Computed values

- CsTi9AlSn2Bi4 (space group P-6m2): r²SCAN+rVV10 (remark: the magnetic order is undecided) net magnetic moment 0.02 μB/atom
- GdAg9Au17 (space group Cm): r2SCAN (remark: the magnetic order is undecided) net magnetic moment 0.00 μB/atom
- LiBiTiO4 (space group P21/c): r²SCAN+rVV10 mean electron effective mass 1.03 m_e
- orthorhombic NiGe (space group Pnma), (011) surface: r2SCAN (remark: on (011), S next to Ni, H to Ge) barrier to splitting adsorbed H2S in r2SCAN 0.19 eV, transition-state energy for splitting H2S in r2SCAN -0.12 eV
- strontium cyanate (space group R3c): HSE06 net magnetic moment 0.00 μB/atom
- Se5S (space group C2), (100) surface: r²SCAN+rVV10 surface energy 0.17 J/m2
- BaFe2Co (space group Cmcm): r2SCAN volume 23.3 Å³/atom
- LiY4GaSi2 (space group I4/mcm): r2SCAN formation energy -0.69 eV/atom
- LiSmSi (space group Pnma): vdW-DF-cx density 5.06 g/cm³, energy above competing phases 13 meV/atom, states at Fermi level 0.22 per eV per atom
- Mn4ScN5 (space group C2/m), (101) face: r2SCAN work function 3.65 eV
- Al2Ge3O9 (space group P321), face: (1 0 0), atoms: as cut: a search for surface states (r²SCAN) theoretical part of the gap that surface states fill 4.40 eV, theoretical reach of filled surface states into the gap 1.63 eV, theoretical reach of empty surface states into the gap 2.77 eV
- Ti3NbGaGe7 (space group Imm2), (112) face: r2SCAN surface energy 1.27 J/m2
- Ba2InSbTe2 (space group Pnma): HSE06 theoretical least direct gap 0.91 eV, density 5.56 g/cm³, energy above competing phases 120 meV/atom
- Mg2Sn3O8 (space group P63mc): r2SCAN net magnetic moment 0.00 μB/atom
- alpha-alumina (space group R-3c), neutral vacant O site (Va_O): HSE06 change of the net moment by a vacancy 0.00 μB
- Mg6AuCd6Sn12P23 (space group P1): HSEsol volume 24.7 Å³/atom